Computed values

| Compound | Symmetry | Case | Functional | Result |
|---|---|---|---|---|
| hexagonal Ru₂BC | P6̄m2, no. 187 | m/n superlattice, m = 2, n = 2 | r²SCAN | density 9.393 g/cm3; nearest-neighbor distance averaged over all atoms 2.143 angstrom; cell parameter a 2.893 angstrom; unit cell dimension c 10.97 angstrom; mean separation ⟨d⟩ between boron and its 6 closest neighbors 2.182 angstrom; mean separation ⟨d⟩ between carbon and its 6 closest neighbors 2.141 angstrom |
| Ga2Bi2SeS | P2/m | 2 + 2 superlattice | HSE06+D3 | density 6.475 g/cm3; nearest-neighbor distance averaged over all atoms 2.504 angstrom; cell parameter a 7.561 angstrom; b-axis lattice constant 3.932 angstrom; unit cell dimension c 11.93 angstrom; β (conventional cell) 104.8 ° |
| cubic W₃Au | Pm3̄n, no. 223 | - | r²SCAN | density 19.39 g/cm3; nearest-neighbor distance averaged over all atoms 2.596 angstrom; cell parameter a 5.042 angstrom; mean separation ⟨d⟩ between tungsten and its 14 closest neighbors 2.930 angstrom |
| W2IrCo | P4/mmm | - | r²SCAN | density 18.34 g/cm3; nearest-neighbor distance averaged over all atoms 2.699 angstrom; cell parameter a 3.817 angstrom; unit cell dimension c 3.845 angstrom; mean separation ⟨d⟩ between tungsten and its 12 closest neighbors 2.706 angstrom |
| trigonal Ni₄CuAu | P3̄m1, no. 164 | m/n superlattice, m = 2, n = 2 | PBEsol | density 11.49 g/cm3; nearest-neighbor distance averaged over all atoms 2.455 angstrom; cell parameter a 2.596 angstrom; unit cell dimension c 24.52 angstrom; mean separation ⟨d⟩ between copper and its 12 closest neighbors 2.540 angstrom; mean separation ⟨d⟩ between gold and its 12 closest neighbors 2.653 angstrom |
| trigonal Ag₂Pt | P3̄m1, no. 164 | - | r²SCAN | density 13.90 g/cm3; nearest-neighbor distance averaged over all atoms 2.820 angstrom; cell parameter a 2.820 angstrom; unit cell dimension c 7.124 angstrom; mean separation ⟨d⟩ between platinum and its 12 closest neighbors 2.846 angstrom |
| orthorhombic ordered Ba₀.₅Sr₀.₅FeCoP₂ | C222, no. 21 | m/n superlattice, m = 2, n = 2 | r²SCAN | density 5.642 g/cm3; nearest-neighbor distance averaged over all atoms 2.394 angstrom; cell parameter a 5.277 angstrom; b-axis lattice constant 12.23 angstrom; unit cell dimension c 10.55 angstrom; mean separation ⟨d⟩ between barium and its 20 closest neighbors 3.492 angstrom |
| LaBrClI | Pm | 3 + 3 superlattice | HSE06 | density 4.880 g/cm3; nearest-neighbor distance averaged over all atoms 3.071 angstrom; cell parameter a 7.742 angstrom; b-axis lattice constant 13.58 angstrom; unit cell dimension c 8.215 angstrom; β (conventional cell) 115.7 ° |
| tetragonal Nd₂MnReGe₂ | P4̄m2, no. 115 | m/n superlattice, m = 1, n = 1 | PBEsol | density 9.409 g/cm3; nearest-neighbor distance averaged over all atoms 2.688 angstrom; cell parameter a 4.034 angstrom; unit cell dimension c 7.320 angstrom; mean separation ⟨d⟩ between manganese and its 4 closest neighbors 2.531 angstrom; mean separation ⟨d⟩ between rhenium and its 4 closest neighbors 2.531 angstrom |
| hexagonal ordered Ba₀.₅Sr₀.₅AuSi | P6̄m2, no. 187 | m/n superlattice, m = 3, n = 3 | r²SCAN | density 7.246 g/cm3; nearest-neighbor distance averaged over all atoms 2.810 angstrom; cell parameter a 4.308 angstrom; unit cell dimension c 28.88 angstrom; mean separation ⟨d⟩ between strontium and its 12 closest neighbors 3.384 angstrom; mean separation ⟨d⟩ between barium and its 12 closest neighbors 3.539 angstrom |
| Sr4CaCdN2Bi2 | P4/mmm | 2 + 2 superlattice | r²SCAN | density 5.998 g/cm3; nearest-neighbor distance averaged over all atoms 2.692 angstrom; cell parameter a 5.289 angstrom; unit cell dimension c 18.79 angstrom; mean separation ⟨d⟩ between calcium and its 2 closest neighbors 2.424 angstrom; mean separation ⟨d⟩ between cadmium and its 2 closest neighbors 2.272 angstrom |
| tetragonal Mn₄Fe | I4/m, no. 87 | - | PBEsol | density 8.647 g/cm3; nearest-neighbor distance averaged over all atoms 2.386 angstrom; cell parameter a 6.184 angstrom; unit cell dimension c 2.768 angstrom; mean separation ⟨d⟩ between manganese and its 8 closest neighbors 2.398 angstrom |